Calculated properties

* 4H-carborundum, S–vacancy defect pair (S_C–Va_Si), 4H polytype, charge -1, C1 but nearly Cs symmetry, atom: the defect's S, with 3 Si as neighbours: HSE06 at r²SCAN's lattice single-atom (Einstein) wavenumber (stiffest axis, with all other atoms held) 404 cm-1
* ferroelectric orthorhombic hafnium(IV) oxide, C–Si defect pair (C_O–Si_Hf), charge -2, at a 4-fold site of O, C1 symmetry, atom: the defect's C, with 1 Si, 3 Hf and 3 O as neighbours: DFT-r2SCAN single-atom (Einstein) wavenumber (stiffest axis, with all other atoms held) 794 cm-1, single-atom (Einstein) wavenumber (middle axis, with all other atoms held) 625 cm-1, single-atom (Einstein) wavenumber (softest axis, with all other atoms held) 552 cm-1
* wurtzite gallium mononitride (P63mc), Li–Mn defect pair (Li_Ga–Mn_Ga), charge -2, Cs symmetry, atom: the defect's Li, with 4 N as neighbours: DFT-r2SCAN single-atom (Einstein) wavenumber (stiffest axis, with all other atoms held) 482 cm-1, single-atom (Einstein) wavenumber (middle axis, with all other atoms held) 468 cm-1, single-atom (Einstein) wavenumber (softest axis, with all other atoms held) 416 cm-1